Computed values

[DFT-LDA] rock-salt MgSe in Fm-3m: median energy of the optical transitions = 5.347 eV
[r2SCAN+rVV10] SnBiSe3 in R-3: median energy of the optical transitions = 3.376 eV
[HSE06+D3] GaAgP2Se4S2 in No. 5: median energy of the optical transitions = 6.152 eV, energy of mixing from AgGaP2S6 and AgGaP2Se6 in the C2 structure = 3.081 meV/atom
[HSE06 hybrid DFT] CdCu2GeS2Te2 in No. 1: median energy of the optical transitions = 4.582 eV
[B3LYP] CuYSrSeTe2 in No. 63: median energy of the optical transitions = 5.688 eV
[LAK] SrSnO3 (strontium tin oxide) in No. 74: median energy of the optical transitions = 9.668 eV
[rMS-RPBEl] SiC (carborundum) in No. 156: median energy of the optical transitions = 7.612 eV
[LAK] ZrNH in P4/nmm: median energy of the optical transitions = 5.858 eV
[M06-SX] Cd3Mg2SSe4 in No. 8: median energy of the optical transitions = 6.615 eV
[MN15-L] Sb4SiSe4S4 in No. 44: median energy of the optical transitions = 3.924 eV
[HSE06 hybrid DFT] Al2GeO5 in Pnnm: median energy of the optical transitions = 14.01 eV
[r2SCAN meta-GGA] MgSO4 (magnesium sulphate) in No. 82, Te_{S} center, 1 out of 4: median energy of the optical transitions = 12.43 eV